We ran HISS on HfNb2WP4 in Pmm2 and found that its density of states within about 0.2 eV of the Fermi level is 0.158 states/eV per atom. When ZrIn₂Ga in I4/mmm (at 1 gigapascals) is calculated with PBEsol+SOC, the density of states within about 0.2 eV of the Fermi level is 0.301 states/eV per atom and the mean Fermi velocity is 7.212 10⁵ m/s. When Zr₂InSn in P4/mmm is calculated with LDA, the density of states within about 0.2 eV of the Fermi level is 0.549 states/eV per atom and the mean Fermi velocity is 5.191 10⁵ m/s. We ran r2SCAN+rVV10 on HfZrS₂Te₂ in P3̄m1 and found that its density of states within about 0.2 eV of the Fermi level is 0.271 states/eV per atom. When Ca2ZnNi2 in Immm (+1.6% biaxial strain in the (100) plane) is calculated with MS2, the density of states within about 0.2 eV of the Fermi level is 0.500 states/eV per atom. We ran r2SCAN-L on VSe in P6₃/mmc (uniaxially strained by -2% along [0001]) (remark: not the ground state) and found that its density of states within about 0.2 eV of the Fermi level is 0.372 states/eV per atom, its mean Fermi velocity is 3.618 10⁵ m/s, its spin polarisation near the Fermi level is 0.40 % and its largest spin moment on one atom is 2.419 μB. We ran BEEF-vdW on Pt₅Au in P4/mmm (biaxially strained by -1.2% in the (001) plane) and found that its density of states within about 0.2 eV of the Fermi level is 1.522 states/eV per atom and its mean in-plane stress, positive in tension is -2.119 GPa. We ran SCAN+rVV10 on WPtCu in P6̄m2 and found that its density of states within about 0.2 eV of the Fermi level is 0.351 states/eV per atom and its mean Fermi velocity is 6.393 10⁵ m/s. When IrAg₂CuAl₄ in P3m1 (uniaxially strained by -0.8% along [112̄0]) is calculated with HSE06, the density of states within about 0.2 eV of the Fermi level is 0.185 states/eV per atom, the energy relative to the unstrained cell is 0.463 meV/atom and the uniaxial stress, positive in tension is -1.080 GPa. We ran LDA on NbNiSn in F4̄3m (at 1.5 gigapascals) and found that its density of states within about 0.2 eV of the Fermi level is 1.209 states/eV per atom and its mean Fermi velocity is 2.340 10⁵ m/s. When Ba2Hg3Ga in Pmm2 (on the lattice of Ba2Ag3Ga) is calculated with optB88-vdW (remark: doubtful), the density of states within about 0.2 eV of the Fermi level is 0.746 states/eV per atom. When D019 Ti₃Sn in P6₃/mmc is calculated with PBEsol, the density of states within about 0.2 eV of the Fermi level is 1.073 states/eV per atom. We ran HSE06 on CuNiSn in P4₂/mmc and found that its density of states within about 0.2 eV of the Fermi level is 0.281 states/eV per atom. When Sn2S2SeTe in P3m1 is calculated with HSE06, the density of states within about 0.2 eV of the Fermi level is 0.154 states/eV per atom. When Ta₄NiAl in I422 (same cell size and shape as Zr₄NiAl) is calculated with r2SCAN+rVV10, the density of states within about 0.2 eV of the Fermi level is 0.912 states/eV per atom. We ran LDA on TaTi₂SiC₄ in P3m1 (-2.4% [0001] uniaxial strain, lateral dimensions fixed) and found that its density of states within about 0.2 eV of the Fermi level is 0.284 states/eV per atom, its energy relative to the unstrained cell is 6.390 meV/atom and its uniaxial stress, positive in tension is -6.996 GPa. When TaV3Si2C2 in P3m1 (on the lattice of TaV3Ga2C2) is calculated with r2SCAN+SOC, the density of states within about 0.2 eV of the Fermi level is 0.697 states/eV per atom. We ran vdW-DF3-opt2 on BaIr₂As₂ in I4/mmm and found that its density of states within about 0.2 eV of the Fermi level is 0.556 states/eV per atom. We ran r²SCAN on TiVCr₄ in F4̄3m (same cell size and shape as TiTaCr₄) and found that its density of states within about 0.2 eV of the Fermi level is 0.658 states/eV per atom. When rhombohedral Ni₃Se₂ is calculated with BLYP, the density of states within about 0.2 eV of the Fermi level is 0.432 states/eV per atom. When Zr₅Mo in Cmmm is calculated with WC, the density of states within about 0.2 eV of the Fermi level is 1.248 states/eV per atom. We ran PBEsol on Ba2TiTaO6 in P4/mmm and found that its density of states within about 0.2 eV of the Fermi level is 0.211 states/eV per atom, its shear modulus (Hill average) is 110.5 GPa, its Young's modulus (Hill average) is 276.0 GPa, its elastic constant C11 is 359.1 GPa, its elastic constant C12 is 103.2 GPa and its elastic constant C13 is 98.96 GPa. We ran r²SCAN on HfAgZn in P-6m2 and found that its density of states within about 0.2 eV of the Fermi level is 0.539 states/eV per atom and its mean Fermi velocity is 5.087 10⁵ m/s. We ran r²SCAN on Ag₃CuPd₂Sn₂ in Amm2 and found that its density of states within about 0.2 eV of the Fermi level is 0.335 states/eV per atom.